At the r²SCAN level, La2AgSi (space group P21/m) shows a log moment slope with log volume of 0.86 and a hydrostatic bulk modulus of 55.9 GPa.
At the r²SCAN level, AgPt8Ba3 (space group R3m) shows an interband ε2 (3 eV) of 11 and an interband ε2 (5 eV) of 7.3.